First-principles data

According to PET-OMat-S (machine-learned potential), tetragonal Rh3Ni3Ru2Al8 intermetallic (#123) (P4/mmm ordering, 83% unlike pairs) has an enthalpy of formation of -0.82 eV/atom.

According to GGA-PBEsol, rhombohedral tungsten titanium zirconium nitride WTi5ZrN7 (#160) has an enthalpy of formation of -1.64 eV/atom.